Within HSE, a gate stack of 5 nm HfO2 on 3 nm SiO2 with isolated Sn dopants in the HfO2 is found to have a binding energy Eb of 0.000 eV.